Calculated properties

crystal, case, method, remark, net number of Ir atoms deposited per unit area per cycle at 300 °C [atoms/nm²]
Ir(CH2CHCHCH2)Cp/O2 thermal ALD process for Ir on Ir(211), "doses: 10 Pa for 2 s then 100 Pa for 10 s, with 5 s purges", a mean-field microkinetic model on rev-vdW-DF2 (worse than guessing on published processes), "this model missed its lab check; every site acts as a step edge in the model; the precursor already loosens a ligand as it lands; the model has no sink for the precursor's carbon, so any that stays limits growth; crowding rests on a rough rule; by-products leave only because the model's crowding weakens their binding; self-limited growth", 7.4